DFT results

TlBaF5 (Pmn21)
functional: r2SCAN+rVV10
formation energy: -3.02 eV atom⁻¹

wurtzite InAs (P63mc)
functional: r2SCAN+rVV10
formation energy: -0.35 eV atom⁻¹
expt.: InAs (F-43m): formation enthalpy -13.9 kcal/mol (298 K, hot-zone calorimetry)

CrThS3 (Pnma, orthorhombic)
functional: r2SCAN
formation energy: -1.75 eV atom⁻¹

ordered Sn0.5Ge0.5O2 (I4_1/a, tetragonal)
functional: r2SCAN
formation energy: -1.72 eV atom⁻¹

CaTaCu2As3 (P222_1, orthorhombic)
functional: r2SCAN
formation energy: -0.51 eV atom⁻¹

Bi4O2(SO4)S3 (P-1, triclinic)
functional: r2SCAN+rVV10
formation energy: -1.09 eV atom⁻¹

Y2ZrGeSe6 (C2/m)
functional: r2SCAN+rVV10
formation energy: -1.54 eV atom⁻¹

YNb2O6 (Pnma, orthorhombic)
functional: r2SCAN
formation energy: -3.19 eV atom⁻¹